Calculated properties

Ti2PdGe2 [C2/m, no. 12]
functional: r2SCAN
orbital-resolved DOS at EF for Ti 3d (eV⁻¹ per Ti atom): 1.07
orbital-resolved DOS at EF for Pd 4d (eV⁻¹ per Pd atom): 0.18
orbital-resolved DOS at EF for Ge 4s (eV⁻¹ per Ge atom): 0.007
orbital-resolved DOS at EF for Ge 4p (eV⁻¹ per Ge atom): 0.11

Sr2Mg3Al [R-3m, no. 166]
functional: r2SCAN
orbital-resolved DOS at EF for Sr 4d (eV⁻¹ per Sr atom): 0.98
orbital-resolved DOS at EF for Al 3p (eV⁻¹ per Al atom): 0.64

CrPdPt3 [C2/m]
functional: r2SCAN
orbital-resolved DOS at EF for Cr 3d (eV⁻¹ per Cr atom): 0.90
orbital-resolved DOS at EF for Pd 4d (eV⁻¹ per Pd atom): 0.77
orbital-resolved DOS at EF for Pt 5d (eV⁻¹ per Pt atom): 0.81

Ca2PtAl [R3m]
functional: r2SCAN+rVV10
orbital-resolved DOS at EF for Ca 3d (eV⁻¹ per Ca atom): 0.43
orbital-resolved DOS at EF for Pt 5d (eV⁻¹ per Pt atom): 0.20
orbital-resolved DOS at EF for Al 3p (eV⁻¹ per Al atom): 0.97

SrPd3Ga4 [P4/mmm, no. 123]
functional: r2SCAN
orbital-resolved DOS at EF for Sr 4d (eV⁻¹ per Sr atom): 0.35
orbital-resolved DOS at EF for Pd 4d (eV⁻¹ per Pd atom): 0.23
orbital-resolved DOS at EF for Ga 4s (eV⁻¹ per Ga atom): 0.077
orbital-resolved DOS at EF for Ga 4p (eV⁻¹ per Ga atom): 0.39

L12 Pt3Ag [Pm-3m]
functional: r2SCAN
orbital-resolved DOS at EF for Pt 5d (eV⁻¹ per Pt atom): 0.90
orbital-resolved DOS at EF for Ag 4d (eV⁻¹ per Ag atom): 0.12

Y2CoIrGa4 [Amm2, no. 38]
functional: r2SCAN
orbital-resolved DOS at EF for Y 4d (eV⁻¹ per Y atom): 0.77
orbital-resolved DOS at EF for Co 3d (eV⁻¹ per Co atom): 1.43
orbital-resolved DOS at EF for Ir 5d (eV⁻¹ per Ir atom): 0.47
orbital-resolved DOS at EF for Ga 4s (eV⁻¹ per Ga atom): 0.042
orbital-resolved DOS at EF for Ga 4p (eV⁻¹ per Ga atom): 0.38

HfPdAu6 [C2/m, no. 12]
functional: r2SCAN
orbital-resolved DOS at EF for Hf 5d (eV⁻¹ per Hf atom): 1.00
orbital-resolved DOS at EF for Pd 4d (eV⁻¹ per Pd atom): 0.36
orbital-resolved DOS at EF for Au 5d (eV⁻¹ per Au atom): 0.11